Calculated properties

[PET-OMAD-S (machine-learned potential)] hexagonal YPd₂Si (P6₃/mmc): enthalpy of formation = -0.94 eV/atom
[HSE] tetragonal Ni₆AgBi (P4/mmm) (remark: doubtful): enthalpy of formation = 0.15 eV/atom
[GGA-PBEsol] monoclinic ZrMo₂O₈ (C2/m): enthalpy of formation = -2.43 eV/atom
[r²SCAN] hexagonal Hf₆NiSe₂ (P6̄2m): enthalpy of formation = -0.66 eV/atom
[SG4] L12 Pt₃In (Pm3̄m) (remark: doubtful: it includes the strain energy of another functional's geometry): enthalpy of formation = -0.37 eV/atom
[LDA] orthorhombic BaCaZnBi₂ (Cmc2₁) (remark: doubtful: it includes the strain energy of another functional's geometry): enthalpy of formation = -0.76 eV/atom
[GGA-PBEsol] tetragonal BaYIn₂ (P4/mmm): enthalpy of formation = -0.50 eV/atom
[PET-OMat-S (machine-learned potential)] Si4CGe3 (I-42m): enthalpy of formation = 0.11 eV/atom
[GGA-PBEsol] tetragonal Mn₄FePtNi₄ (P4/m): enthalpy of formation = 0.01 eV/atom
[OFR2] Sr3InAlSi2 (Imm2) (remark: doubtful: it includes the strain energy of another functional's geometry): enthalpy of formation = -0.48 eV/atom
[r²SCAN+rVV10] orthorhombic Nb₂Co₃Ir₃ (Fmmm): enthalpy of formation = -0.33 eV/atom
[GGA-PBEsol] trigonal Co₆PdNi (P3m1): enthalpy of formation = 0.06 eV/atom
[MACE-MPA-0 (machine-learned potential)] orthorhombic Pd₄MnPt₅Ni₄ (Amm2): enthalpy of formation = -0.11 eV/atom
[r²SCAN] monoclinic Cd₃HgMg₄S₂Se₆ (Cm): enthalpy of formation = -1.06 eV/atom
[r²SCAN] orthorhombic Ta₄ReMo₂Ir (Pmmm): enthalpy of formation = -0.44 eV/atom
[r²SCAN] Fr2MgS2 (Ibam): enthalpy of formation = -1.46 eV/atom